HSE06 gives Rh at the Zr position in m-zirconia (charge +1, spin 1, about C1 symmetry, nucleus: O with 1 Rh at 2.03 Å and 3 Zr at 2.19 to 2.32 Å, 2.03 Å from the atom with the most spin) an isotropic hyperfine interaction with the oxygen-17 nucleus of -0.01 MHz, a ¹⁷O anisotropic HFCC A_aniso (A∥ = A_iso + 2A_aniso) of 2.81 MHz, a quadrupolar coupling constant χ of oxygen-17 of -4.29 MHz, an asymmetry parameter of the electric-field-gradient (EFG) tensor of 0.17, a Voronoi atomic spin population ρ of 0.044 electrons and a p-projected spin magnetization within the atom's PAW sphere of 0.031 electrons.
DD-PBE0 on HSE06 geometries gives N on O's site next to Si on Ge's site in rutile GeO2 [P42/mnm] (charge 0, spin 1/2, about C2v symmetry, nucleus: O with 3 Ge at 1.87 to 1.92 Å, 2.72 Å from the atom with the most spin, mean of 4 alike) an isotropic hyperfine interaction with the oxygen-17 nucleus of -6.02 MHz, a ¹⁷O anisotropic HFCC A_aniso (A∥ = A_iso + 2A_aniso) of -3.01 MHz, a quadrupolar coupling constant χ of oxygen-17 of 7.86 MHz and a Voronoi atomic spin population ρ of 0.016 electrons.
r²SCAN on HSE06 geometries gives a complex of W at the Hf position and Si at the Hf position in monoclinic hafnium oxide [P21/c] (charge +1, spin 1/2, about C1 symmetry, nucleus: O with 1 W at 2.00 Å and 2 Hf at 2.07 to 2.15 Å, 2.0 Å from the atom with the most spin) (remark: in a test radical the isotropic part was over 25% off the all-electron value) an isotropic hyperfine interaction with the oxygen-17 nucleus of -2.79 MHz and a ¹⁷O anisotropic HFCC A_aniso (A∥ = A_iso + 2A_aniso) of -5.18 MHz.
DD-PBE0 on HSE06 geometries gives a complex of an Al vacancy and Zn at the Al position in alpha-alumina [R-3c] (charge -1, spin 3/2, about C1 symmetry, nucleus: O with 4 Al at 1.86 to 2.07 Å, 4.86 Å from the atom with the most spin) (remark: the ground state is unsure) an isotropic hyperfine interaction with the oxygen-17 nucleus of -12.4 MHz, a ¹⁷O anisotropic HFCC A_aniso (A∥ = A_iso + 2A_aniso) of -7.62 MHz, a quadrupolar coupling constant χ of oxygen-17 of 3.32 MHz and a Voronoi atomic spin population ρ of 0.129 electrons.
PBEsol on HSE06 geometries predicts that Ag at the Ti position in tetragonal strontium titanate (charge -2, spin 1/2, about Ci symmetry, nucleus: O with 1 Ti at 1.76 Å, 1 Ag at 2.24 Å and 3 Sr at 2.50 to 3.01 Å, 2.24 Å from the atom with the most spin, mean of 2 alike) (remark: some of the distortion may be the host's own) has an isotropic hyperfine interaction with the oxygen-17 nucleus of -4.53 MHz, a ¹⁷O anisotropic HFCC A_aniso (A∥ = A_iso + 2A_aniso) of -2.75 MHz, a quadrupolar coupling constant χ of oxygen-17 of -1.22 MHz and a Voronoi atomic spin population ρ of 0.013 electrons.
r²SCAN on HSE06 geometries gives N on O's site next to Y on Zr's site in HfZrO4 [Pc] (polar orthorhombic phase, Hf and Zr in alternate (001) planes, charge +1, spin 1/2, on the O site with 2 Hf and 1 Zr at a mean 2.11 Å, about C1 symmetry, nucleus: O with 2 Zr at 2.04 to 2.12 Å and 1 Hf at 2.20 Å, 2.61 Å from the atom with the most spin) (remark: in a test radical the isotropic part was over 25% off the all-electron value) an isotropic hyperfine interaction with the oxygen-17 nucleus of -8.07 MHz and a ¹⁷O anisotropic HFCC A_aniso (A∥ = A_iso + 2A_aniso) of -5.57 MHz.
r²SCAN on HSE06 geometries gives Cu on Zn's site next to Ga on Zn's site in wurtzite ZnO [P63mc] (charge +1, spin 1/2, about C1 symmetry, nucleus: O with 1 Cu at 1.91 Å and 3 Zn at 1.98 to 1.99 Å, 1.91 Å from the atom with the most spin) (remark: in a test radical the isotropic part was over 25% off the all-electron value) an isotropic hyperfine interaction with the oxygen-17 nucleus of -45.2 MHz and a ¹⁷O anisotropic HFCC A_aniso (A∥ = A_iso + 2A_aniso) of -21.1 MHz.
PBEsol on HSE06 geometries gives a complex of Sc at the Mg position and B at the Mg position in rock-salt magnesium oxide (charge +1, spin 1/2, about Cs symmetry, nucleus: O with 6 Mg at 2.09 to 2.12 Å, 2.99 Å from the atom with the most spin) an isotropic hyperfine interaction with the oxygen-17 nucleus of -15.6 MHz, a ¹⁷O anisotropic HFCC A_aniso (A∥ = A_iso + 2A_aniso) of -0.36 MHz, a quadrupolar coupling constant χ of oxygen-17 of 0.40 MHz and a Voronoi atomic spin population ρ of 0.004 electrons.
HSE06 gives a complex of N at the O position and Ga at the Sn position in tetragonal rutile tin dioxide (charge -1, spin 1/2, about C2v symmetry, nucleus: O with 3 Sn at 2.04 to 2.09 Å, 2.71 Å from the atom with the most spin) an isotropic hyperfine interaction with the oxygen-17 nucleus of 6.54 MHz, a ¹⁷O anisotropic HFCC A_aniso (A∥ = A_iso + 2A_aniso) of -1.09 MHz, a quadrupolar coupling constant χ of oxygen-17 of 6.25 MHz, an asymmetry parameter of the electric-field-gradient (EFG) tensor of 0.15, a Voronoi atomic spin population ρ of -0.001 electrons and a net s-electron spin within the atom's projector augmented-wave sphere of -0.001 electrons.
PBEsol on HSE06 geometries predicts that a complex of Ge at the Ga position and Fe at the Ga position in β-gallium oxide [C2/m] (charge +1, spin 5/2, on the Ga site with 4 O at a mean 1.84 Å and the Ga site with 6 O at a mean 2.00 Å, about C1 symmetry, nucleus: O with 2 Ga at 1.84 Å and 1 Fe at 1.96 Å, 1.96 Å from the atom with the most spin) has an isotropic hyperfine interaction with the oxygen-17 nucleus of -16.7 MHz, a ¹⁷O anisotropic HFCC A_aniso (A∥ = A_iso + 2A_aniso) of -1.55 MHz, a quadrupolar coupling constant χ of oxygen-17 of 5.42 MHz and a Voronoi atomic spin population ρ of 0.144 electrons.
r²SCAN on HSE06 geometries gives Ni at the La position in hexagonal lanthanum oxide (charge +1, spin 2, about Cs symmetry, nucleus: O with 5 La at 2.67 to 2.81 Å and 4 O at 2.96 to 3.03 Å, 3.34 Å from the atom with the most spin) (remark: a lower, rearranged state exists; in a test radical the isotropic part was over 25% off the all-electron value) an isotropic hyperfine interaction with the oxygen-17 nucleus of -20.5 MHz and a ¹⁷O anisotropic HFCC A_aniso (A∥ = A_iso + 2A_aniso) of -27.3 MHz.
HSE06 gives a complex of a Si-on-Hf antisite defect and F at the O position in hafnium silicate [I41/amd] (charge 0, spin 1/2, about C1 symmetry, nucleus: O with 2 Si at 1.67 to 1.75 Å and 1 Hf at 2.25 Å, 1.75 Å from the atom with the most spin) an isotropic hyperfine interaction with the oxygen-17 nucleus of -19.5 MHz, a ¹⁷O anisotropic HFCC A_aniso (A∥ = A_iso + 2A_aniso) of -6.17 MHz, a quadrupolar coupling constant χ of oxygen-17 of 4.50 MHz, an asymmetry parameter of the electric-field-gradient (EFG) tensor of 0.56, a Voronoi atomic spin population ρ of 0.033 electrons and a net s-electron spin within the atom's projector augmented-wave sphere of 0.002 electrons.
PBEsol on HSE06 geometries gives a complex of an Y vacancy and F at the O position in cubic yttrium oxide (charge -1, spin 1/2, on the Y site with 6 O at a mean 2.28 Å, about C1 symmetry, nucleus: O with 3 Y at 2.15 to 2.21 Å, 3.19 Å from the atom with the most spin) (remark: this charge is never the stable one) an isotropic hyperfine interaction with the oxygen-17 nucleus of -3.37 MHz, a ¹⁷O anisotropic HFCC A_aniso (A∥ = A_iso + 2A_aniso) of -10.5 MHz, a quadrupolar coupling constant χ of oxygen-17 of -2.01 MHz and a Voronoi atomic spin population ρ of 0.074 electrons.
PBEsol on HSE06 geometries gives a complex of Si at the Al position and O at the N position in wurtzite aluminum nitride (charge +1, spin 1/2, about Cs symmetry, nucleus: O with 3 Al at 1.82 Å, part of the defect, 2.6 Å from the atom with the most spin) (remark: this charge is never the stable one) an isotropic hyperfine interaction with the oxygen-17 nucleus of -149 MHz, a ¹⁷O anisotropic HFCC A_aniso (A∥ = A_iso + 2A_aniso) of -18.9 MHz, a quadrupolar coupling constant χ of oxygen-17 of 2.62 MHz and a Voronoi atomic spin population ρ of 0.157 electrons.